{"formula": "V3O5F", "sg": "Pmn21", "xc": "r²SCAN+U and HSE06", "elastic constant (C11) [GPa]": 363, "elastic constant (C12) [GPa]": 146, "elastic constant (C13) [GPa]": 147, "elastic constant (C22) [GPa]": 242, "elastic constant (C23) [GPa]": 145, "elastic constant (C33) [GPa]": 249}
{"formula": "TaIrO4", "sg": "I41md", "xc": "r²SCAN", "rms displacement along one axis at 0 K (Ir) [Å]": 0.024, "rms displacement along one axis at 0 K (Ta) [Å]": 0.027, "rms displacement along one axis at 0 K (O) [Å]": 0.052}
{"formula": "AlBiO3", "sg": "R-3", "case": "T/K = 600", "xc": "r²SCAN+rVV10", "median speed (heat carriers along the best direction) [km/s]": 2.2, "median lifetime (heat carriers along the best direction) [ps]": 11}
{"formula": "InLaBa2O5", "sg": "Cmc21", "xc": "r²SCAN", "remark": "without LO-TO splitting", "top optical phonon [cm⁻¹]": 541}